Computed values

Calculations on an O atom (bonded to 1 Ga and 3 Zn at 1.83 to 2.15 Å) in In-Ga-Zn oxide (amorphous, 5:1:6 metal atomic ratio) (defect-free, quenched sample 3) with LAK on r2SCAN geometries (remark: such values missed their lab check; a learned potential made the glass) yield a quadrupole coupling C_Q of ¹⁷O of -2.46 MHz.